DFT results

short-circuited TiN(111)/Pca2_1-HfO2(001)/TiN(111) heterostructure with each electrode terminated by its Ti plane, 8 cation planes thick, rock-salt TiN strained to fit the film, abrupt single-domain model, polarization counted from cubic fluorite, with 1 O removed for each outermost cation at its top interface, polarized away from the top interface
functional: TASK on r2SCAN+rVV10 geometries
remark: not checked against measurements
electric field in the film perpendicular to the interfaces (positive in the polarisation direction): -0.5 MV/cm

wurtzite Al0.67Sc0.33N(0001) capacitor with short-circuited Pt(111) electrodes, 8 cation planes thick, ordered alloy with zigzag chains of the rarer cation, fcc Pt strained to fit the film, abrupt single-domain model, with Sc in place of all the outermost cations at its top interface, polarized toward the top interface
functional: PBEsol on r2SCAN+rVV10 geometries
remark: not checked against measurements; a band edge may be pinned at the Fermi level
electric field in the film perpendicular to the interfaces (positive in the polarisation direction): 5.7 MV/cm

wurtzite Al0.67Sc0.33N(0001) capacitor with short-circuited W(110) electrodes, 10 cation planes thick, ordered alloy with zigzag chains of the rarer cation, bcc W strained to fit the film, abrupt single-domain model
functional: TASK on r2SCAN+rVV10 geometries
remark: not checked against measurements
electric field in the film perpendicular to the interfaces (positive in the polarisation direction): 2.5 MV/cm

a shorted capacitor of wurtzite Al0.67Sc0.33N (0001) between Mo(110) electrodes, 8 cation planes thick, ordered alloy with zigzag chains of the rarer cation, at +2% biaxial strain, bcc Mo strained to fit the film, abrupt single-domain model
functional: LDA on r2SCAN+rVV10 geometries
remark: not checked against measurements; the electrode is strained by up to 5.7%
electric field in the film perpendicular to the interfaces (positive in the polarisation direction): 1.2 MV/cm

shorted capacitor of tetragonal (P42/nmc) HfO2 (100) between RuAl(110) electrodes, 8 cation planes thick, clamped to the polar phase's lattice, pseudocubic indices, fourfold axis in the plane along the polar phase's long axis, CsCl-type RuAl strained to fit the film, abrupt single-domain model
functional: r2SCAN+rVV10
remark: not checked against measurements; the film's middle turned polar
out-of-plane E-field magnitude inside the film: 1.0 MV/cm

shorted Hf0.5Zr0.5O2-based FeCAP (Pca21 phase, (001) orientation) with CoSi2(001) electrodes terminated by silicon, 8 cation planes thick, ordered alloy, fluorite-type CoSi2 strained to fit the film, abrupt single-domain model, polarization counted from cubic fluorite
functional: self-consistent HSE06 on r2SCAN+rVV10 geometries
remark: not checked against measurements; the electrode is strained by up to 5.1%; a hybrid is unreliable in the metal
electric field in the film perpendicular to the interfaces (positive in the polarisation direction): -0.3 MV/cm

short-circuited RuO2(100)/Pca2_1-Hf0.5Zr0.5O2(001)/RuO2(100) heterostructure with each electrode terminated by its O plane, 8 cation planes thick, ordered alloy, rutile RuO2 strained to fit the film, abrupt single-domain model, polarization counted from cubic fluorite, with 1/2 O removed and 1/2 F added for each outermost cation at its top interface, polarized toward the top interface
functional: TASK on r2SCAN+rVV10 geometries
remark: not checked against measurements; an electrode reconstructed
electric field in the film perpendicular to the interfaces (positive in the polarisation direction): -8.7 MV/cm

a shorted capacitor of monoclinic (P21/c) HfO2 (001) between Ru(0001) electrodes, 8 cation planes thick, clamped to the polar phase's lattice, twofold axis a along the polar phase's long axis, hcp Ru strained to fit the film, abrupt single-domain model
functional: r2SCAN+rVV10
remark: not checked against measurements; the electrode is strained by up to 6.4%
out-of-plane E-field magnitude inside the film: 0.1 MV/cm

a shorted capacitor of tetragonal (P4mm) PbZr0.5Ti0.5O3 (001) between Co-ended CoAl(001) electrodes, 16 cation planes thick, ending in (Zr,Ti)O2 below and PbO above, ordered alloy, CsCl-type CoAl strained to fit the film, abrupt single-domain model, polarized away from the top interface
functional: LDA on r2SCAN+rVV10 geometries
remark: not checked against measurements; sensitive to spin; a band edge is near the Fermi level in r2SCAN+rVV10, so carriers may spill into the film
electric field in the film perpendicular to the interfaces (positive in the polarisation direction): -4.0 MV/cm

MFM capacitor at V = 0 (film: Pca21 Hf0.5Zr0.5O2 (001), both electrodes: W (110)), 8 cation planes thick, ordered alloy, bcc W strained to fit the film, abrupt single-domain model, polarization counted from cubic fluorite, with 1/2 O added and 1/2 H added for each outermost cation at its top interface, polarized away from the top interface
functional: PBEsol on r2SCAN+rVV10 geometries
remark: not checked against measurements
electric field in the film perpendicular to the interfaces (positive in the polarisation direction): 2.2 MV/cm

shorted capacitor of wurtzite Al0.67Sc0.33N (0001) on Mo(110) and under W(110), 8 cation planes thick, ordered alloy with zigzag chains of the rarer cation, bcc Mo and bcc W strained to fit the film, abrupt single-domain model, polarized toward the top interface
functional: PBEsol on r2SCAN+rVV10 geometries
remark: not checked against measurements
electric field in the film perpendicular to the interfaces (positive in the polarisation direction): 2.2 MV/cm

short-circuited TiN(111)/Al0.67Sc0.33N(0001)/TiN(111) capacitor with a wurtzite film and Ti-terminated electrodes, 8 cation planes thick, ordered alloy with zigzag chains of the rarer cation, rock-salt TiN strained to fit the film, single domain, with Ga in place of all the outermost cations at its top interface, polarized away from the top interface
functional: r2SCAN+rVV10
remark: not checked against measurements; the electrode is strained by up to 5.6%; an interface reacted; carriers spilled into the film in r2SCAN+rVV10, so barriers and fields reflect a pinned band edge, not the interface
electric field in the film perpendicular to the interfaces (positive in the polarisation direction): 14.9 MV/cm

a shorted capacitor of polar (Pca21) HfO2 (001) between Cr(110) electrodes, 8 cation planes thick, bcc Cr strained to fit the film, abrupt single-domain model, polarization counted from cubic fluorite
functional: RPBE on r2SCAN+rVV10 geometries
remark: not checked against measurements; the electrode is strained by up to 5.4%; sensitive to spin
electric field in the film perpendicular to the interfaces (positive in the polarisation direction): 0.9 MV/cm

MFM capacitor at V = 0 (film: Pca21 Hf0.5Zr0.5O2 (001), both electrodes: Ti (0001)), 8 cation planes thick, ordered alloy, hcp Ti strained to fit the film, abrupt single-domain model, polarization counted from cubic fluorite
functional: RPBE on r2SCAN+rVV10 geometries
remark: not checked against measurements; the film became distorted at an interface
electric field in the film perpendicular to the interfaces (positive in the polarisation direction): -2.7 MV/cm

MFM capacitor at 0 V (ferroelectric: Pca21 Hf0.5Zr0.5O2 (111), both electrodes: Pt (111)), 6 cation planes thick, ordered alloy, fcc Pt strained to fit the film, abrupt single-domain model, polarization counted from cubic fluorite, with 1 O removed for each outermost cation at its top interface, polarized away from the top interface
functional: LDA on r2SCAN+rVV10 geometries
remark: not checked against measurements
electric field in the film perpendicular to the interfaces (positive in the polarisation direction): 4.5 MV/cm

a shorted capacitor of polar (Pca21) Hf0.5Zr0.5O2 (001) between Ni(111) electrodes, 8 cation planes thick, ordered alloy, fcc Ni strained to fit the film, abrupt single-domain model, polarization counted from cubic fluorite
functional: r2SCAN+rVV10
remark: not checked against measurements
electric field in the film perpendicular to the interfaces (positive in the polarisation direction): 4.0 MV/cm